Simulation summary

crystal; symmetry; case; observed; functional; result
orthorhombic PtNiSi2; Pmc2_1, #26; at p = 10 GPa; -; PET-OMAD-S (machine-learned potential); lowest optical phonon frequency at Γ (imaginary shown as negative) 86.61 1/cm
boron nitride; -; freestanding sheet; -; PET-OMat-S+D3(BJ) (machine-learned potential); lowest optical phonon frequency at Γ (imaginary shown as negative) 784.4 1/cm
rhenium ditelluride; -; freestanding sheet; -; PW91; lowest optical phonon frequency at Γ (imaginary shown as negative) 119.3 1/cm
tetragonal tin disulfide; I-42d, #122; +2.4% biaxial strain parallel to (001); unstrained SnS2 (P-3m1): electronic permittivity 5.7 (along c, infrared reflectivity); GGA-PBE; "lowest optical phonon frequency at Γ (imaginary shown as negative) 65.07 1/cm; average high-frequency dielectric constant 5.102"